DFT results

| compound | symmetry | method | onset of direct absorption at 1 per μm [eV] | calculated onset above band gap [eV] | onset of direct absorption at 10 per μm [eV] | direct absorption at 589 nm [per μm] | efficiency of an ideal solar cell 0.5 μm thick by direct absorption [%] |
|---|---|---|---|---|---|---|---|
| CuRbICl6 | No. 5 | r2SCAN+rVV10 shifted to the HSE06 gap | 2.80 | 0.05 | 4.18 | 0.00 | 4.3 |